Simulation summary

| formula | symmetry | case | theory | energy of substitution [eV] |
|---|---|---|---|---|
| rhombohedral BaTl2S2 | R-3m | Zn-for-Tl substitution, 1 of 14 replaced | r2SCAN+rVV10 | 0.96 |
| rhombohedral CaInB2O6 | R-3 | Si-for-B substitution, 1 of 8 replaced | GGA-PBEsol | -1.86 |